Computed values

When a neutral arsenic-on-selenium antisite defect (As_{Se}) (site 2 of 3) in monoclinic Y6AsSe5 in C2/m (36-atom cell) is calculated with r²SCAN, the DOS within ~0.4 eV of EF is 0.420 states/eV per atom.

We ran LDA on a neutral Ni vacancy in TiNiSi in P-62m (27-atom cell) and found that its DOS within ~0.4 eV of EF is 0.721 states/eV per atom.

When a neutral sulfur-site vacancy (V_{S}) (site 1 of 4) in trigonal TiHf4S4Se6 in P3m1 (45-atom cell) is calculated with rVV10, the DOS within ~0.4 eV of EF is 0.336 states/eV per atom.

We ran HSE06 on hexagonal MoHfN2 in P-6m2 and found that its DOS within ~0.4 eV of EF is 0.330 states/eV per atom.

When iron at the cobalt position (Fe_{Co}) (next to 10 Co and 2 Pd) in tetragonal PdCo8 in I4/mmm (1 in 24) is calculated with r²SCAN, the DOS within ~0.4 eV of EF is 0.782 states/eV per atom, the electron spin polarization in an energy window around EF is -69.37 %, the total spin moment ms of the cell is 45.88 μ_B and the maximum local spin moment is 2.920 μ_B.

We ran PBEsol on zinc at the tungsten position (Zn_{W}) in monoclinic wolframite-type WCuO4 (1 in 4) (remark: not the ground state; doubtful: the moment doesn't fit the electron count, so bands are partly filled on this k-mesh) and found that its DOS within ~0.4 eV of EF is 0.408 states/eV per atom, its electron spin polarization in an energy window around EF is -10.27 %, its total spin moment ms of the cell is 1.861 μ_B and its maximum local spin moment is 0.749 μ_B.

When La4PtPd3 in Pmm2 is calculated with HISS, the DOS within ~0.4 eV of EF is 0.601 states/eV per atom.

We ran PBEsol on cobalt at the palladium position (Co_{Pd}) in tetragonal AgPdSc in I4mm (1 in 9) and found that its DOS within ~0.4 eV of EF is 0.611 states/eV per atom, its electron spin polarization in an energy window around EF is -9.99 %, its total spin moment ms of the cell is 1.159 μ_B and its maximum local spin moment is 1.157 μ_B.

We ran r²SCAN on lead at the tantalum position (Pb_{Ta}) (next to 4 Mo and 4 W) in orthorhombic MoW3Ta4 in Pmmm (1 in 16) and found that its DOS within ~0.4 eV of EF is 0.715 states/eV per atom.

When carbon at the nitrogen position (C_{N}) in orthorhombic TiZrN in Pmmn (1 in 8) is calculated with HSE06, the DOS within ~0.4 eV of EF is 0.500 states/eV per atom.

We ran r²SCAN on triclinic Ti2CN in P-1 and found that its DOS within ~0.4 eV of EF is 0.309 states/eV per atom.

We ran HISS on monoclinic In4AuIrCa2 in Pm and found that its DOS within ~0.4 eV of EF is 0.348 states/eV per atom.

When a neutral arsenic-on-germanium antisite defect (As_{Ge}) (site 3 of 3) in tetragonal Pd4La2Ge3As in P4mm (30-atom cell) is calculated with rVV10, the DOS within ~0.4 eV of EF is 0.511 states/eV per atom.

We ran r²SCAN on germanium at the aluminum position (Ge_{Al}) in cubic AlRu2Nb in Fm-3m (1 in 8) and found that its DOS within ~0.4 eV of EF is 0.309 states/eV per atom.

We ran LDA on hexagonal SnCu3 in P63/mmc and found that its DOS within ~0.4 eV of EF is 0.273 states/eV per atom.

We ran TM on a neutral platinum-site vacancy (V_{Pt}) (next to 10 Pt and 2 Sc) in cubic Pt7Sc in Fm-3m (32-atom cell) and found that its DOS within ~0.4 eV of EF is 0.938 states/eV per atom.

We ran r²SCAN on Ni substituting for Cr in CrPd2Au in P4/mmm (1 in 8) (remark: doubtful) and found that its DOS within ~0.4 eV of EF is 0.843 states/eV per atom and its electron spin polarization in an energy window around EF is 47.43 %.

We ran LDA on cubic CoMo3 in Pm-3n and found that its DOS within ~0.4 eV of EF is 1.254 states/eV per atom, its electron spin polarization in an energy window around EF is -9.79 % and its maximum local spin moment is 0.729 μ_B.

When phosphorus at the nitrogen position (P_{N}) in trigonal Ti3CAsN in P-3m1 (1 in 8) is calculated with PBEsol, the DOS within ~0.4 eV of EF is 0.402 states/eV per atom.

When a neutral scandium-on-copper antisite defect (Sc_{Cu}) in tetragonal Cu4ScP2 in P42/mnm (28-atom cell) is calculated with HISS, the DOS within ~0.4 eV of EF is 0.187 states/eV per atom.

When lithium at the manganese position (Li_{Mn}) in tetragonal MnCsAs in P4/nmm (1 in 8) is calculated with SOGGA11 (remark: doubtful: the cell's symmetry or starting geometry may have kept it from a lower structure), the DOS within ~0.4 eV of EF is 0.518 states/eV per atom, the electron spin polarization in an energy window around EF is 13.76 % and the total spin moment ms of the cell is 3.893 μ_B.

When cadmium at the tantalum position (Cd_{Ta}) in cubic TaC (1 in 27) is calculated with r²SCAN, the DOS within ~0.4 eV of EF is 0.270 states/eV per atom.

We ran r2SCAN+SOC on Ga substituting for In (site 1 of 2) in Au12CuIn3 in P4/mmm (1 in 6) and found that its DOS within ~0.4 eV of EF is 0.319 states/eV per atom.

When tetragonal RuTi2B2 in P4/mbm is calculated with AM05, the DOS within ~0.4 eV of EF is 0.272 states/eV per atom.

We ran r²SCAN on Ga substituting for Zn (14-fold site) in HfRh4NiZn2 in P4/mmm (1 in 8) and found that its DOS within ~0.4 eV of EF is 0.454 states/eV per atom, its electron spin polarization in an energy window around EF is -47.58 %, its total spin moment ms of the cell is 8.814 μ_B and its maximum local spin moment is 1.160 μ_B.

We ran r2SCAN+rVV10 on Nb3Ni in Pm-3n and found that its DOS within ~0.4 eV of EF is 1.085 states/eV per atom.

When a neutral phosphorus-on-zinc antisite defect (P_{Zn}) in tetragonal ZnPd5P in P4/mmm (28-atom cell) is calculated with r²SCAN, the DOS within ~0.4 eV of EF is 0.316 states/eV per atom.

When vanadium at the tungsten position (site 1 of 5) in orthorhombic MoW5Ta in Fmm2 (10% V) is calculated with PBEsol, the DOS within ~0.4 eV of EF is 0.487 states/eV per atom.

When sulfur at the nitrogen position (S_{N}) in ε-Co3N (1 in 6) is calculated with r²SCAN, the DOS within ~0.4 eV of EF is 0.873 states/eV per atom, the electron spin polarization in an energy window around EF is -57.35 %, the total spin moment ms of the cell is 21.7 μ_B and the maximum local spin moment is 1.365 μ_B.

We ran MS0 on neutral carbon at an interstitial site (C_{i}) in monoclinic Cu3Pt2 in C2/m (30-atom cell) and found that its DOS within ~0.4 eV of EF is 0.579 states/eV per atom.

We ran LDA on neutral nitrogen at an interstitial site (N_{i}) in hexagonal Al2Cu3Y in P6/mmm (36-atom cell) and found that its DOS within ~0.4 eV of EF is 0.422 states/eV per atom.

We ran PBEsol on a neutral yttrium-site vacancy (V_{Y}) (next to 3 Bi and 3 Te) in rhombohedral Y8SiBi3Te4 in R-3m (32-atom cell) and found that its DOS within ~0.4 eV of EF is 0.281 states/eV per atom.